{"compound": "GaAlSb2", "space_group": "I-42d", "system": "(110) surface, 13.0 Å film", "method": "r2SCAN", "surface energy [J m-2]": 0.61}
{"compound": "Al1 P3", "space_group": "R-3m", "system": "(11-20) face, slab thickness = 10.6 Å", "method": "LDA", "remark": "doubtful: it includes the strain energy of another functional's geometry", "surface energy [J m-2]": 0.97}
{"compound": "MnO2 (manganese(IV) oxide)", "space_group": "I4/m", "system": "(110) face, slab thickness = 13.7 Å", "method": "HSE06", "remark": "not the ground state", "surface energy [J m-2]": 0.89}
{"compound": "Au5 Zn2", "space_group": "C2/c", "system": "(001) face, slab thickness = 3.7 Å", "method": "HSE12", "remark": "doubtful: it includes the strain energy of another functional's geometry", "surface energy [J m-2]": 0.95}
{"compound": "In3 Rh1 Sn2 Sr3", "space_group": "P-62m", "system": "(10-10) face, slab thickness = 6.7 Å", "method": "r2SCAN", "surface energy [J m-2]": 0.76}
{"compound": "Ga3BNAs3", "space_group": "Cm", "system": "(010) surface, 3.7 Å film", "method": "r²SCAN+rVV10", "remark": "doubtful: it includes the strain energy of another functional's geometry", "surface energy [J m-2]": 0.36}
{"compound": "Li4 N2 Zn1", "space_group": "R-3m", "system": "(11-20) face, slab thickness = 7.2 Å", "method": "PBEsol", "surface energy [J m-2]": 0.84}
{"compound": "Pt2SnBi", "space_group": "P-6m2", "system": "(11-20) surface, 4.2 Å film", "method": "HSE12s", "remark": "doubtful: it includes the strain energy of another functional's geometry", "surface energy [J m-2]": 0.64}
{"compound": "B2 potassium fluoride", "system": "(110) face, slab thickness = 9.0 Å", "method": "PBEsol", "surface energy [J m-2]": 0.32}
{"compound": "Pd5Se", "space_group": "C2/m", "system": "(010) surface, 4.3 Å film", "method": "PBEsol", "surface energy [J m-2]": 1.21}
{"compound": "Al1 Zr4", "space_group": "I4/m", "system": "(110) face, slab thickness = 14.9 Å", "method": "PBEsol", "surface energy [J m-2]": 2.10}
{"compound": "Al1 Ge1 O3", "space_group": "P-31m", "system": "(10-10) face, slab thickness = 4.2 Å", "method": "r2SCAN", "surface energy [J m-2]": 1.49}
{"compound": "Cr8 Ru1", "space_group": "I4/mmm", "system": "(110) face, slab thickness = 18.1 Å", "method": "r2SCAN", "surface energy [J m-2]": 3.73}
{"compound": "CaNbO3", "space_group": "R3c", "system": "(11-20) surface, 8.3 Å film", "method": "MACE-MPA-0 (machine-learned potential)", "surface energy [J m-2]": 0.99}
{"compound": "La2 Ru1 Si1", "space_group": "R3m", "system": "(11-20) face, slab thickness = 8.4 Å", "method": "HSE06", "remark": "doubtful: it includes the strain energy of another functional's geometry", "surface energy [J m-2]": 0.94}
{"compound": "PdAg4Sn", "space_group": "C2/m", "system": "(110) surface, 7.6 Å film", "method": "r2SCAN", "surface energy [J m-2]": 0.92}